DFT results

[PBEsol+D3(BJ)] InSb3Te6, sheet (remark: doubtful): ionization energy = 4.92 eV
[DFT-PBEsol] NaSbSeTe, two-dimensional structure, uniaxially strained by -1.2% along a shortest lattice vector: ionization energy = 4.63 eV